α-alumina (R-3c), substitutional In on the Al site, charge +1, spin 1/2, about C1 symmetry, nucleus: Al with 6 O at 1.85 to 1.97 Å, 3.33 Å from the atom with the most spin by DD-PBE0 on HSE06 geometries (remark: the sign means little, as η is near 1) -> ²⁷Al C_Q -2.29 MHz
NbF2Cl + Cl⁻ channel of DEA to gaseous NbF2Cl2 by PBE0-D3(BJ)//ωB97X-D3(BJ) (remark: not checked against measurements) -> thermochemical threshold at 0 K 0.57 eV
amorphous InGaZnO4 of low density (5.53 g/cm³), O atom (bonded to 1 In, 1 Ga and 1 Zn; to 1 In, 1 Ga and 2 Zn without the defect; 2.74 Å from the defect) at an O vacancy holding one H (charge +1; as H on metal; the missing O was bonded to 2 In and 1 Ga; nearest metals In at 2.0 Å, In at 2.2 Å, Ga at 2.9 Å, Ga at 3.1 Å and Zn at 3.2 Å) by HSE06 on r2SCAN geometries (remark: such values missed their lab check; a learned potential made the glass) -> ¹⁷O C_Q 4.06 MHz
an isolated pair of neutral Ba and W atoms, lowest electronic state found, positive if the W end is positive by scalar-relativistic r2SCAN -> dipole moment at R = 0.9 Å -5.81 D, dipole moment at R = 1 Å -4.65 D, dipole moment at R = 1.1 Å -3.22 D, dipole moment at R = 1.2 Å -1.68 D, dipole moment at R = 1.3 Å -1.08 D, dipole moment at R = 1.4 Å -1.25 D
monoclinic HfO2 (P21/c), C on O's site next to Si on Hf's site, charge -2, at a 4-fold site of O, C1 symmetry, local vibrational mode: the highest of 2, mainly a stretch of O-Si by PBEsol at r2SCAN's lattice (remark: its lab check passed, but had no case like this) -> harmonic vibrational wavenumber 873 1/cm
non-crystalline SiOCN with 11 atom % H (represented by Si40O40N18C10H14), one H2O molecule, energetically preferred site in one glass model, centered 1.99 Å from the nearest atom of the unperturbed network, closest approach H–N at 1.83 Å, guest at rest by r2SCAN+rVV10 (remark: the glass is a bond-switching model; for the intact gas, which may also react with the glass) -> 7th highest guest harmonic frequency in the frozen-host approximation 200 1/cm, 8th highest guest harmonic frequency in the frozen-host approximation 150 1/cm, 9th highest guest harmonic frequency in the frozen-host approximation 130 1/cm
short-circuited MoN(0001)/HfO2(001)/MoN(0001) capacitor with a polar Pca2_1 film and Mo-terminated electrodes, 8 cation layers thick, NiAs-type MoN strained to match the film, abrupt interfaces, single domain, polarization referenced to cubic fluorite by r2SCAN+rVV10 (remark: not checked against measurements) -> algebraically smaller principal strain of the electrode made commensurate with the film (compression negative) 5.4 %, maximum principal strain of the electrode matched to the film (tensile positive) 5.7 %
4H-silicon carbide, H interstitial, 4H host, defect charge +1 by r²SCAN -> Bader charge on a single C atom at 1.1 Å from the defect centre -2.26 e, ⟨q_Bader⟩ over 2 Si atoms at 1.9 Å from the defect centre 2.73 e, Bader charge on a single C atom at 2.1 Å from the defect centre -2.72 e, Bader charge on a single Si atom at 2.2 Å from the defect centre 2.73 e, Bader charge on a single C atom at 2.2 Å from the defect centre -2.72 e, Bader charge on a single Si atom at 2.5 Å from the defect centre 2.73 e